{"formula": "AsMgSbSr₂", "sg": "Cmc2₁", "case": "600 K", "xc": "r²SCAN+rVV10", "cubic forces at classical thermal displacements percent of harmonic": 26, "four phonon percent of heat carrying phonons scattering": 10, "tunnelling percent of conductivity": 10}
{"formula": "Sr3MnTi2O9", "sg": "P-3m1", "case": "at 300 K", "xc": "r²SCAN+U", "cubic forces at classical thermal displacements percent of harmonic": 13, "four phonon percent of heat carrying phonons scattering": 14, "tunnelling percent of conductivity": 16}
{"formula": "BeCrDy₃S₇", "sg": "P6₃", "case": "600 K", "xc": "r2SCAN", "cubic forces at classical thermal displacements percent of harmonic": 24, "four phonon percent of heat carrying phonons scattering": 9, "tunnelling percent of conductivity": 23}
{"formula": "Al₂Co₃O₁₂Si₃", "sg": "Ia-3d", "case": "300 K", "xc": "r²SCAN+U", "cubic forces at classical thermal displacements percent of harmonic": 12, "four phonon percent of heat carrying phonons scattering": 13, "tunnelling percent of conductivity": 60}
{"formula": "CuRhSe₄Sn", "sg": "Imma", "case": "600 K", "xc": "r2SCAN", "cubic forces at classical thermal displacements percent of harmonic": 24, "four phonon percent of heat carrying phonons scattering": 12, "tunnelling percent of conductivity": 10}
{"formula": "zinc tungsten oxide", "sg": "P2/c", "case": "300 K", "xc": "r2SCAN", "cubic forces at classical thermal displacements percent of harmonic": 14, "four phonon percent of heat carrying phonons scattering": 8, "tunnelling percent of conductivity": 8}
{"formula": "PrYbSe3", "sg": "Cmcm", "case": "at 300 K", "xc": "r²SCAN+rVV10", "cubic forces at classical thermal displacements percent of harmonic": 19, "four phonon percent of heat carrying phonons scattering": 13, "tunnelling percent of conductivity": 5}
{"formula": "Ca₂O₈V₃", "sg": "P6₃", "case": "300 K", "xc": "r²SCAN+U", "cubic forces at classical thermal displacements percent of harmonic": 16, "four phonon percent of heat carrying phonons scattering": 8, "tunnelling percent of conductivity": 29}
{"formula": "CaMnO₆Ru", "sg": "P312", "case": "300 K", "xc": "r²SCAN+U", "cubic forces at classical thermal displacements percent of harmonic": 16, "four phonon percent of heat carrying phonons scattering": 4, "tunnelling percent of conductivity": 5}
{"formula": "CuHf₂LaN₄", "sg": "Cmcm", "case": "600 K", "xc": "r2SCAN", "cubic forces at classical thermal displacements percent of harmonic": 19, "four phonon percent of heat carrying phonons scattering": 17, "tunnelling percent of conductivity": 19}
{"formula": "F₆FeMg₂", "sg": "P4₂/mnm", "case": "300 K", "xc": "r²SCAN+U", "cubic forces at classical thermal displacements percent of harmonic": 20, "four phonon percent of heat carrying phonons scattering": 10, "tunnelling percent of conductivity": 7}
{"formula": "BiDyNi", "sg": "F-43m", "case": "300 K", "xc": "r2SCAN", "cubic forces at classical thermal displacements percent of harmonic": 15, "four phonon percent of heat carrying phonons scattering": 7, "tunnelling percent of conductivity": 1}
{"formula": "MgO₄ZnZr", "sg": "Imma", "case": "600 K", "xc": "r2SCAN", "cubic forces at classical thermal displacements percent of harmonic": 24, "four phonon percent of heat carrying phonons scattering": 10, "tunnelling percent of conductivity": 13}
{"formula": "tetraindium triselenide", "sg": "Pnnm", "case": "300 K", "xc": "r²SCAN+rVV10", "cubic forces at classical thermal displacements percent of harmonic": 23, "four phonon percent of heat carrying phonons scattering": 16, "tunnelling percent of conductivity": 16}
{"formula": "yttrium orthoborate", "sg": "R-3c", "case": "300 K", "xc": "r2SCAN", "cubic forces at classical thermal displacements percent of harmonic": 14, "four phonon percent of heat carrying phonons scattering": 8, "tunnelling percent of conductivity": 5}
{"formula": "BaHfSi3O9", "sg": "P-6c2", "case": "at 300 K", "xc": "r2SCAN", "cubic forces at classical thermal displacements percent of harmonic": 14, "four phonon percent of heat carrying phonons scattering": 7, "tunnelling percent of conductivity": 11}
{"formula": "AlAs₂LiO₇", "sg": "C2", "case": "300 K", "xc": "r2SCAN", "cubic forces at classical thermal displacements percent of harmonic": 14, "four phonon percent of heat carrying phonons scattering": 14, "tunnelling percent of conductivity": 10}
{"formula": "SrCa2P2", "sg": "P-3m1", "case": "at 300 K", "xc": "r²SCAN+rVV10", "cubic forces at classical thermal displacements percent of harmonic": 18, "four phonon percent of heat carrying phonons scattering": 6, "tunnelling percent of conductivity": 3}
{"formula": "Al₃Pd₅", "sg": "Pbam", "case": "300 K", "xc": "r2SCAN", "cubic forces at classical thermal displacements percent of harmonic": 19, "four phonon percent of heat carrying phonons scattering": 11, "tunnelling percent of conductivity": 9}
{"formula": "BaCo₂O₈P₂", "sg": "R-3", "case": "600 K", "xc": "r²SCAN+U", "cubic forces at classical thermal displacements percent of harmonic": 19, "four phonon percent of heat carrying phonons scattering": 16, "tunnelling percent of conductivity": 19}
{"formula": "In₂O₅P", "sg": "P-1", "case": "300 K", "xc": "r2SCAN", "cubic forces at classical thermal displacements percent of harmonic": 14, "four phonon percent of heat carrying phonons scattering": 9, "tunnelling percent of conductivity": 7}
{"formula": "Cu₃Sn", "sg": "P6₃/mmc", "case": "300 K", "xc": "r2SCAN", "cubic forces at classical thermal displacements percent of harmonic": 23, "four phonon percent of heat carrying phonons scattering": 14, "tunnelling percent of conductivity": 17}
{"formula": "O₅Te₂Ti₂Y₂", "sg": "I4/mmm", "case": "300 K", "xc": "r²SCAN+rVV10", "cubic forces at classical thermal displacements percent of harmonic": 18, "four phonon percent of heat carrying phonons scattering": 5, "tunnelling percent of conductivity": 4}
{"formula": "Ba4SnP4", "sg": "P42/nmc", "case": "at 300 K", "xc": "r²SCAN+rVV10", "cubic forces at classical thermal displacements percent of harmonic": 20, "four phonon percent of heat carrying phonons scattering": 8, "tunnelling percent of conductivity": 8}
{"formula": "Cu₂GeHgSe₃Te", "sg": "Cm", "case": "300 K", "xc": "r²SCAN+rVV10", "cubic forces at classical thermal displacements percent of harmonic": 23, "four phonon percent of heat carrying phonons scattering": 24, "tunnelling percent of conductivity": 6}
{"formula": "CeRu4As12", "sg": "Im-3", "case": "at 600 K", "xc": "r2SCAN", "cubic forces at classical thermal displacements percent of harmonic": 20, "four phonon percent of heat carrying phonons scattering": 11, "tunnelling percent of conductivity": 8}
{"formula": "In₂P₄Sr₃", "sg": "Pnnm", "case": "300 K", "xc": "r²SCAN+rVV10", "cubic forces at classical thermal displacements percent of harmonic": 19, "four phonon percent of heat carrying phonons scattering": 10, "tunnelling percent of conductivity": 4}
{"formula": "Hf₂MgO₅", "sg": "Cmcm", "case": "300 K", "xc": "r2SCAN", "cubic forces at classical thermal displacements percent of harmonic": 14, "four phonon percent of heat carrying phonons scattering": 7, "tunnelling percent of conductivity": 3}
{"formula": "Al2(Se2O5)(SeO3)2", "sg": "Pc", "case": "at 300 K", "xc": "r2SCAN", "cubic forces at classical thermal displacements percent of harmonic": 14, "four phonon percent of heat carrying phonons scattering": 8, "tunnelling percent of conductivity": 14}
{"formula": "N₄P₂Sn", "sg": "Cmm2", "case": "600 K", "xc": "r2SCAN", "cubic forces at classical thermal displacements percent of harmonic": 16, "four phonon percent of heat carrying phonons scattering": 6, "tunnelling percent of conductivity": 10}
{"formula": "orthorhombic neodymium ferrite", "case": "300 K", "xc": "r²SCAN+U", "cubic forces at classical thermal displacements percent of harmonic": 14, "four phonon percent of heat carrying phonons scattering": 6, "tunnelling percent of conductivity": 8}
{"formula": "CmHBr₂", "sg": "P6₃/mmc", "case": "300 K", "xc": "r²SCAN+rVV10", "cubic forces at classical thermal displacements percent of harmonic": 17, "four phonon percent of heat carrying phonons scattering": 6, "tunnelling percent of conductivity": 0.00}